Simulation summary

At the HSE06 level, SrSnF6 (P312) shows a calculated direct gap E<sub>g</sub>^dir of 8.06 eV, a calculated band gap with SOC of 8.03 eV and a calculated smallest direct gap including spin–orbit coupling (SOC) of 8.05 eV. According to r2SCAN, hexagonal TaVGaC (#186) (remark: metallic, and in good metals electrons carry most of the heat) has a bulk modulus divided by modulus of rigidity of 1.60, a longitudinal sound velocity v<sub>L</sub> of 6.00 km/s, a transverse sound velocity of 3.51 km/s, an average elastic wave velocity v<sub>m</sub> of 3.89 km/s, a Debye temperature of 492 K and a κ<sub>ph</sub>,min of 1.3 W m-1 K-1. According to r²SCAN+rVV10, monoclinic Rb<sub>2</sub>AsHCl<sub>6</sub> (#8) has a hull distance of 13 meV atom⁻¹, a cohesion energy of 2.93 eV per atom and a theoretical density of 2.93 g cm⁻³. According to r2SCAN, CaZr4S8 (C2/m) has a nearest-neighbour Zr–S distance of 2.53 Å and a nearest-neighbour Ca–S distance of 2.84 Å. According to r2SCAN, rhombohedral PdPt<sub>3</sub>In<sub>4</sub> (#146) has a resistivity–mean free path product along the worst axis of 20.8 ×10⁻¹⁶ Ω m². According to r²SCAN+rVV10, orthorhombic K<sub>2</sub>Cu<sub>2</sub>TiTe<sub>4</sub> (#21) has a K-site V<sub>zz</sub> of -0.56 ×10²¹ V/m², an asymmetry parameter η of the K EFG tensor of 0.28, an unsigned quadrupole coupling constant (QCC) of K of 0.811 MHz, a highest zero-field quadrupole resonance frequency of the K nuclei of 0.411 MHz, a Ti-site V<sub>zz</sub> of 0.45 ×10²¹ V/m² and an asymmetry parameter η of the Ti EFG tensor of 0.02. According to r2SCAN, orthorhombic Ti<sub>6</sub>TaRh<sub>5</sub> (#71) has an unscreened Drude plasma energy of 3.67 eV, a lowest bare plasma energy over all polarisations of 2.90 eV, a lowest-energy plasmon of 12.35 eV, a quasi-static Q<sub>LSPR</sub> (−ε<sub>1</sub>/ε<sub>2</sub>) at 633 nm of 0.27, an α<sub>s</sub> (opaque sample) of 37 % and a visible light transmission (VLT) through a 10 nm film of 19 %. According to r2SCAN, orthorhombic Y<sub>2</sub>Ni<sub>3</sub>B<sub>6</sub> (#65) has a volume per atom of 10 Å^3/atom. At the r2SCAN level, Ba2Mg16Ag (R3m) shows a nearest-neighbour Mg–Ag distance of 2.88 Å, a first-neighbor distance r(Mg–Mg) of 3.00 Å, a nearest-neighbour Ba–Ag distance of 3.65 Å and a nearest-neighbour Ba–Mg distance of 3.76 Å. At the r2SCAN level, hexagonal Ti<sub>10</sub>Si<sub>3</sub>Sb<sub>3</sub> (#189) shows a R(450 nm) of 45 %, a R(550 nm) of 53 %, a R(633 nm) of 54 % and a R(650 nm) of 54 %. At the r²SCAN+rVV10 level, orthorhombic Rb<sub>5</sub>HCl<sub>4</sub> (#71) shows an energy offset between the first and second valence bands of 2.26 eV. At the r2SCAN level, MnCo2Zn (Imm2) shows a Mn 3d projected DOS at the Fermi level (states/eV per Mn atom) of 0.22, a Co 3d projected DOS at the Fermi level (states/eV per Co atom) of 0.48 and a Zn 3d projected DOS at the Fermi level (states/eV per Zn atom) of 0.013.